[r²SCAN+rVV10] MnFeGa2 in I4/mmm: volumetric mass density = 7.82 g/cc, signed distance to the hull of all other phases (positive above) = 10 meV/atom, E_coh per atom = 3.81 eV per atom, total DOS at the Fermi energy = 0.50 per eV per atom